Calculated properties

Ag1 In1 Sr1 Y1 in I-4m2, no. 119 | r2SCAN-L | density of states within about 0.4 eV of the Fermi energy 0.606 states/eV per atom
In6GaN7 in R-3, O substituting for N (next to 6 In), 14.3% O | PBEsol | density of states within about 0.4 eV of the Fermi energy 0.100 states/eV per atom